Computed values

TaNb6C3N4 (space group Cm), O substitutional on N (site 4 of 4), site fraction 1/12
functional: HSE06 hybrid DFT
density of states within about 0.4 eV of the Fermi level: 0.365 states/eV per atom

SrPt2CuSi2 (space group P-3m1), (10-10)-oriented surface, 3.6 Å thick
functional: r2SCAN+SOC
density of states within about 0.2 eV of the Fermi level: 0.612 states/eV per atom

LaYCu2O4 (space group P-3m1)
functional: DD-r2SCANH
computed widest gap near the Fermi level: 4.482 eV
computed gap between filled and empty levels: 4.482 eV

Ba2MnZn2As2O2 (space group I4/mmm), neutral Zn vacancy, 36-atom cell, μi = μi(pure element)
functional: HSE06 hybrid DFT
remark: doubtful: it includes the strain energy of another functional's geometry
formation energy: 0.96 eV

ordered Ga0.5Al0.5N, (010) slab, ~8 Å thick, outermost Ga replaced by B
functional: HSEsol
electron affinity: 3.58 eV

ordered RbBe4As0.5P2.5 (space group P2/m)
functional: r2SCAN meta-GGA
electron effective mass: 0.32 m_e

La5RuSe4 (space group I4/m), (110)-oriented surface, 13.4 Å thick
functional: rMS-RPBEl
remark: doubtful: it includes the strain energy of another functional's geometry
surface energy: 0.47 J/m2

ordered HgSe0.4Te0.6 (space group I-4m2), (100)-oriented surface, 6.8 Å thick
functional: PET-MAD-S 1.6 (machine-learned potential)
surface energy: 0.22 J/m2

AuAgSb (space group F-43m)
functional: DFT (PBEsol)
formation energy: -0.01 eV/atom

IrAg2Zn8 (space group Immm), (001)-oriented surface, 11.4 Å thick
functional: r2SCAN meta-GGA
computed band gap: 0.00 eV

NpAl4 (space group Imma), (100) surface, 8.8 Å film
functional: DFT (PBEsol)
remark: not the ground state; doubtful
surface energy: 1.42 J/m2

Nb4O5 (space group P42/nmc), N substituting for O (site 1 of 2), 5% N
functional: r2SCAN-L
density of states within about 0.4 eV of the Fermi level: 0.350 states/eV per atom

Ru6Pt (space group R-3m)
functional: r2SCAN meta-GGA
density of states within about 0.2 eV of the Fermi level: 1.077 states/eV per atom

LaTi3O7 (space group P21/m), S substituting for O (site 5 of 7), 1 in 28
functional: WC
remark: doubtful: the average over energy may be far from the value at the Fermi level itself, and can even change the other way
density of states within about 0.4 eV of the Fermi level: 0.316 states/eV per atom

YAlNb2O8 (space group C2)
functional: DFT (PBEsol)
mean electronic relative permittivity: 5.620
long-wavelength refractive index (mean over directions): 2.371

Ti4TaMo3C6 (space group P1)
functional: DFT (PBEsol)
density of states within about 0.4 eV of the Fermi level: 0.432 states/eV per atom
energy of mixing from Ti2Ta2C3 and Ti2Mo2C3 in the C2/m structure: 2.705 meV/atom

In2Ga4As5Sb (space group Pm), neutral Ga on the As site (site 3 of 5), 48-atom cell, μi = μi(pure element)
functional: DFT (PBEsol)
remark: doubtful
formation energy: 1.48 eV

KTl2Br3 (space group Immm)
functional: mBEEF
hole mass (harmonic mean over directions): 0.776 m_e

B3Si (space group C2/m), Hg substitutional on B (site 4 of 4), site fraction 1/48
functional: PBEsol+D3(BJ)
remark: doubtful: it includes the strain energy of another functional's geometry
substitution energy: 5.74 eV

CsPdO6I (space group P312)
functional: r2SCAN+D3(BJ)-ATM
electron effective mass: 2.11 m_e

ordered Ga0.25Al0.75As (space group I-42m)
functional: MS2
computed widest gap near the Fermi level: 1.762 eV
computed gap between filled and empty levels: 1.762 eV
expt.: Ga0.25Al0.75As (alloy, F-43m): band gap 2.0 eV (300 K, indirect, Schottky barrier photoresponse)

TaNbInC (space group P-6m2), W substituting for Ta, 1 in 8
functional: HSE06 hybrid DFT
density of states within about 0.4 eV of the Fermi level: 0.336 states/eV per atom

ScZnSn (space group Pnma), neutral Sn vacancy, 24-atom cell, μi = μi(pure element)
functional: r2SCAN+SOC
remark: doubtful: it includes the strain energy of another functional's geometry
formation energy: 1.30 eV

Sc5Pd4Zn (space group P4/mmm), neutral Sc on the Zn site, 40-atom supercell
functional: SOGGA
density of states within about 0.4 eV of the Fermi level: 0.872 states/eV per atom

Ba5Ca (space group P4/mmm), (110)-oriented surface, 10.3 Å thick
functional: HSE06 hybrid DFT
computed band gap: 0.00 eV

ordered ZnTe0.75Se0.25 (space group I4mm)
functional: r2SCAN+rVV10
hole mass (harmonic mean over directions): 0.325 m_e
shear modulus (Hill average): 14.94 GPa
Young's modulus (Hill average): 36.71 GPa
energy of mixing from ZnTe and ZnSe in the P4/nmm structure: 6.033 meV/atom
Poisson's ratio (Hill average): 0.228

ordered Cd0.25Hg0.75S0.5Se0.5 (space group Amm2)
functional: HSE06 hybrid DFT
computed band gap: 0.44 eV

InTiO2 (space group C2/m)
functional: MACE-MPA-0 (machine-learned potential)
shear modulus (Hill average): 37.61 GPa
Young's modulus (Hill average): 100.8 GPa
elastic constant C11: 141.2 GPa
elastic constant C12: 59.91 GPa
elastic constant C13: 85.96 GPa
elastic constant C33: 244.7 GPa

SrAg2Te2 (space group P-3m1), (11-20)-oriented surface, 6.9 Å thick
functional: r2SCAN+rVV10
electron affinity: 2.82 eV

ordered CaAuP0.5Sb0.5 (space group P3m1), (11-20)-oriented surface, 6.7 Å thick
functional: HSE06 hybrid DFT
electron affinity: 3.05 eV

Fe5Al8 (space group I-43m), Hg substitutional on Al (11-fold site), site fraction 1/16
functional: r2SCAN meta-GGA
lattice constant a: 8.841 Å
mean distance from the doped site to its 11 nearest neighbours: 2.733 Å
change in volume per atom: 2.284 %

BeHgGeSe4 (space group I-4), Sb substitutional on Ge, site fraction 1/5
functional: PET-OMat-S (machine-learned potential)
substitution energy: 0.95 eV